Sn2SiSSe5 (#156) | HSE06 | computed smallest direct gap: 1.331 eV | hole mass (harmonic mean over directions): 0.528 m_e
PdSrBr6 (#148), uniaxial strain ε = -1% along [1-100] | r²SCAN | volume: 30.7 Å³ per atom
AlGa2Sb3 (#8) | HSE06@PBE | computed band gap: 0.80 eV
ZnCa3O (#221) | PBEsol | energy of formation: -1.25 eV per atom
ZnCo3Mn5Nb3 (#156) | r²SCAN (remark: doubtful) | density of states within about 0.4 eV of the Fermi level: 0.978 states/eV per atom | spin polarisation near the Fermi level: -13.43 % | largest spin moment on one atom: 2.423 μB
Pb3Sb2O8 (#12), under biaxial strain of -3% in the (001) plane | rev-vdW-DF2 | hole mass (harmonic mean over directions): 1.553 m_e | energy relative to the unstrained cell: 5.244 meV/atom | mean in-plane stress, positive in tension: -1.261 GPa
RuPt2Ni2Ga5 (P4mm), on the lattice of RuPt2Ni2Al5 | PBEsol | mean distance to the nearest neighbour: 2.535 Å | mean distance from the Ga site to its 14 nearest neighbours: 2.741 Å
GaAu2 (#225) | HSE06 | computed band gap: 0.00 eV
SnIn3Ag12 (#229) | r²SCAN | energy of formation: -0.02 eV per atom
InBAsSb (#123) | LDA | lowest optical phonon at the zone centre (negative if imaginary): -328.7 cm⁻¹
NbTaLu2N4O2 (#6) | PBEsol | shear modulus (Hill average): 50.43 GPa | Young's modulus (Hill average): 138.3 GPa | Poisson's ratio (Hill average): 0.371 | longitudinal speed of sound in a polycrystal: 5.121 km/s | transverse speed of sound in a polycrystal: 2.317 km/s
Magnéli phase Ti9O17 | r2SCAN+D3(BJ)-ATM | density of states within about 0.4 eV of the Fermi level: 0.506 states/eV per atom